Computed values

[rVV10] La3 S4 (R-3m): E_form = -2.2 eV atom⁻¹; vs expt.: La3 S4 (I-43d): formation enthalpy -401 kcal/mol (298 K)
[PET-OMat-S (machine-learned potential)] Ag1 Ga1 Se4 Zn2 (Pm): E_form = -0.5 eV atom⁻¹
[r2SCAN meta-GGA] TlVF8 (Amm2): E_form = -2.5 eV atom⁻¹
[DFT-LDA] MgPbZn4Te6 (P3m1): E_form = -0.3 eV atom⁻¹
[r2SCAN meta-GGA] Ba3 O4 Zn1 (R-3c): E_form = -2.5 eV atom⁻¹
[SevenNet-0 (machine-learned potential)] Ba1 Nb1 O8 P2 (P-3m1): E_form = -2.6 eV atom⁻¹
[DFT (PBEsol)] CaPdAg (Imma): E_form = -0.5 eV atom⁻¹
[r2SCAN meta-GGA] As1 Ca2 Cs2 P1 (P4mm): E_form = -1.0 eV atom⁻¹
[rVV10] F2 I2 Ir1 (Cmmm) (remark: doubtful: it relaxed to a cell whose proportions differ from the given one's by over 8%): E_form = -1.1 eV atom⁻¹
[PBE+U] Ag3 Cl6 Gd1 (R-3): E_form = -1.5 eV atom⁻¹
[DFT-LDA] PdNi2Al (P4/mmm) (remark: doubtful: it includes the strain energy of another functional's geometry): E_form = -0.5 eV atom⁻¹
[HSE06 hybrid DFT] Co1 Ge2 Y1 (Cmcm): E_form = -0.6 eV atom⁻¹
[DFT (PBEsol)] MnFe2B4 (Immm): E_form = -0.4 eV atom⁻¹
[DFT (PBEsol)] Ag7 Mo1 (I4/mmm) (remark: not the ground state): E_form = 0.4 eV atom⁻¹
[r2SCAN meta-GGA] F6 Ga1 Tl1 (R-3): E_form = -2.4 eV atom⁻¹
[r2SCAN meta-GGA] C3 Pb7 Si2 (Cm): E_form = 0.9 eV atom⁻¹
[DFT (PBEsol)] Cd3Zn2S2Te3 (Imm2): E_form = -0.5 eV atom⁻¹
[HSE06 hybrid DFT] Sc3AlO (Pm-3m) (remark: doubtful: it includes the strain energy of another functional's geometry): E_form = -1.5 eV atom⁻¹
[DFT (PBEsol)] La2YAu3O6 (C2/m): E_form = -2.2 eV atom⁻¹
[r2SCAN+rVV10] N2 Pb1 Si4 Zn1 (P-6m2): E_form = 0.2 eV atom⁻¹
[DFT-LDA] AgBiTe2 (silver bismuth ditelluride) (R3m): E_form = 0.1 eV atom⁻¹
[r2SCAN+rVV10] CsTaBr6 (cesium hexabromotantalate(V)) (C2/m) (remark: doubtful: it includes the strain energy of another functional's geometry): E_form = -1.5 eV atom⁻¹
[TM] CaMgO4 (P-1), P-1 order with 58% unlike pairs (remark: doubtful: it includes the strain energy of another functional's geometry): E_form = -1.9 eV atom⁻¹
[RPA@r2SCAN] C1 Cl1 N1 (I4mm): E_form = 0.4 eV atom⁻¹
[r2SCAN meta-GGA] Cr1 F6 Rb1 Zn1 (P312): E_form = -2.9 eV atom⁻¹
[r2SCAN meta-GGA] C5 Si2 Ti2 W1 (R3m): E_form = -0.1 eV atom⁻¹
[optB88-vdW] Al4 Co1 Cu3 Ta4 (Amm2) (remark: doubtful: it includes the strain energy of another functional's geometry): E_form = -0.2 eV atom⁻¹
[DFT (PBEsol)] Be2 Cd1 Hg1 Se4 (I-42m): E_form = -0.5 eV atom⁻¹
[SevenNet-l3i5 (machine-learned potential)] Cu1 Mo1 Ru1 W1 (Pmm2): E_form = 0.2 eV atom⁻¹
[PET-OMat-S (machine-learned potential)] MnNi2P (P4/mmm): E_form = -0.3 eV atom⁻¹
[HSE06+D3(BJ)] Nb1 Se6 Te2 W3 (P3m1) (remark: doubtful: it includes the strain energy of another functional's geometry): E_form = -0.5 eV atom⁻¹
[DFT (PBEsol)] Ga3 La1 Mg4 (P4/mmm): E_form = -0.3 eV atom⁻¹